Computed values

At the r2SCAN, from the optical spectrum level, Co3 Ga8 Y3 (space group Immm) shows a plasma energy of the free electrons of 2.53 eV.
According to r2SCAN+rVV10, from the optical spectrum, In3 Se2 (space group R-3m) has a plasma energy of the free electrons of 3.78 eV.
According to r2SCAN+rVV10, from the optical spectrum, Au1 Ca3 (space group Pnma) has a plasma energy of the free electrons of 2.90 eV.
At the r2SCAN+rVV10, from the optical spectrum level, Nb5 O9 Sr2 (space group P4/mmm) shows a plasma energy of the free electrons of 3.12 eV.
According to r2SCAN, from the optical spectrum, V5GaC2 (space group Immm) (wavelength: 633, thickness: 10) has a plasma energy of the free electrons of 3.23 eV.
According to r2SCAN, from the optical spectrum, Pd3 Pt2 (space group I4/mmm) has a plasma energy of the free electrons of 6.93 eV.
According to r2SCAN, from the optical spectrum, La4Bi2O (space group I4/mmm) has a plasma energy of the free electrons of 2.67 eV.
According to r2SCAN, from the optical spectrum, Sb1 Sc5 Te4 (space group I4/m) has a plasma energy of the free electrons of 4.51 eV.
According to r2SCAN+rVV10, from the optical spectrum, Nb2 Se1 (space group P4/nmm) has a plasma energy of the free electrons of 2.97 eV.
At the r2SCAN, from the optical spectrum level, Ge3 S1 Th4 (space group I4/mmm) shows a plasma energy of the free electrons of 3.46 eV.
At the r2SCAN+rVV10, from the optical spectrum level, Se1 Zr2 (space group Pnnm) shows a plasma energy of the free electrons of 2.19 eV.
At the r2SCAN+rVV10, from the optical spectrum level, Fe1 Ga2 Mn1 (space group I4/mmm) shows a plasma energy of the free electrons of 3.31 eV.
At the r2SCAN, from the optical spectrum level, Bi2 La1 Mg2 (space group P-3m1) shows a plasma energy of the free electrons of 3.25 eV.
At the r2SCAN, from the optical spectrum level, Cl1 Co2 La2 (space group P-6m2) shows a plasma energy of the free electrons of 2.16 eV.
According to r2SCAN, from the optical spectrum, Co1 Ge2 Sc2 (space group C2/m) has a plasma energy of the free electrons of 1.82 eV.
According to r2SCAN, from the optical spectrum, D019 Sc<sub>3</sub>In has a plasma energy of the free electrons of 2.38 eV.
At the r2SCAN, from the optical spectrum level, HfZrN (space group P3m1) shows a plasma energy of the free electrons of 3.92 eV.
According to r2SCAN, from the optical spectrum, B4 Co3 Fe1 (space group Pm) has a plasma energy of the free electrons of 1.88 eV.
According to r2SCAN, from the optical spectrum, Al7 Co2 Fe2 (space group I4/mmm) has a plasma energy of the free electrons of 2.10 eV.
At the r2SCAN, from the optical spectrum level, FeRh4Si2 (space group R-3m) shows a plasma energy of the free electrons of 4.14 eV.
According to r2SCAN, from the optical spectrum, Sc2MgGa2 (space group P4/mbm) has a plasma energy of the free electrons of 3.42 eV.
According to r2SCAN, from the optical spectrum, Bi1 Zr5 (space group R32) has a plasma energy of the free electrons of 2.49 eV.
According to r2SCAN+rVV10, from the optical spectrum, BiFeO (space group P2/c) has a plasma energy of the free electrons of 3.57 eV.
According to r2SCAN+rVV10, from the optical spectrum, Sc2BiSe (space group P-6m2) has a plasma energy of the free electrons of 3.09 eV.
At the r2SCAN, from the optical spectrum level, As1 Hf1 Ta1 (space group Pnma) shows a plasma energy of the free electrons of 3.33 eV.
According to r2SCAN, from the optical spectrum, Fe3Si (space group Fm-3m) has a plasma energy of the free electrons of 6.29 eV.
According to r2SCAN, from the optical spectrum, Al1 C4 Zr3 (space group Pm-3m) has a plasma energy of the free electrons of 4.54 eV.
According to r2SCAN+rVV10, from the optical spectrum, Al2 Ge1 Mo3 Si3 (space group I4mm) has a plasma energy of the free electrons of 3.26 eV.
According to r2SCAN, from the optical spectrum, Fe1 Pt2 (space group I4<sub>1</sub>/amd) has a plasma energy of the free electrons of 4.30 eV.
At the r2SCAN, from the optical spectrum level, hexagonal Co<sub>2</sub>Ge shows a plasma energy of the free electrons of 2.68 eV.
According to r2SCAN, from the optical spectrum, Al1 Ca7 O2 Tl2 (space group Cmmm) has a plasma energy of the free electrons of 2.49 eV.
At the r2SCAN, from the optical spectrum level, Hf4 N3 (space group R3m) shows a plasma energy of the free electrons of 2.23 eV.